Compound	Space group	System	measured	Functional	Remark	Result
rock-salt TiB	Fm-3m	-	TiB (phase not stated): Young's modulus = 371 GPa (reinforcing phase in titanium alloy)	DFT (PBEsol)	-	density of states within about 0.2 eV of the Fermi level 0.595 states/eV per atom; mean Fermi velocity 5.776 10⁵ m/s; shear modulus (Hill average) 83.75 GPa; Young's modulus (Hill average) 218.2 GPa; elastic constant C11 442.6 GPa; elastic constant C12 55.19 GPa
CaHgAs	P6<sub>3</sub>/mmc	-	-	DFT (PBE)	doubtful	density of states within about 0.2 eV of the Fermi level 0.431 states/eV per atom
Sc<sub>3</sub>LaB	Pm-3m	-	-	DFT-LDA	-	formation energy -0.01 eV/atom
NiW	P4/mmm	constrained to the NiFe lattice	-	DFT (PBEsol)	-	elastic constant C13 512.1 GPa; elastic constant C33 715.1 GPa; elastic constant C44 298.7 GPa; largest spin moment on one atom 0.000 μB